Simulation summary

Cu2GaAlO4 (space group C2/m) was studied in PBE+U (remark: doubtful), where its harmonic mean of the directional hole effective masses equals 2.622 m_e.